lead scandium tantalate (space group Pmm2, No. 25) / DFT (r2SCAN) / enthalpy of formation: -2.61 eV atom⁻¹
Ta2As2P (space group Cm, No. 8) / rMS-RPBEl (remark: doubtful: it includes the strain energy of another functional's geometry) / enthalpy of formation: -0.41 eV atom⁻¹
Hf6Al2O (space group P-3m1) / DFT (LDA) (remark: doubtful: it includes the strain energy of another functional's geometry) / enthalpy of formation: -0.84 eV atom⁻¹
Mg3Y2Si2 (space group C2/m, No. 12) / PET-OMat-S (machine-learned potential) / enthalpy of formation: -0.46 eV atom⁻¹
Ca3Cu2Zn2P4 (space group P-3m1) / BEEF-vdW / enthalpy of formation: -0.80 eV atom⁻¹
Zn4HgCdS6 (space group P3m1, No. 156) / DFT (r2SCAN) / enthalpy of formation: -0.78 eV atom⁻¹
BiYCs2S4 (space group P2/m, No. 10) / DFT (r2SCAN) / enthalpy of formation: -1.53 eV atom⁻¹
TaZrK2C6 (space group Fm-3m, No. 225) / DFT (r2SCAN) / enthalpy of formation: 1.48 eV atom⁻¹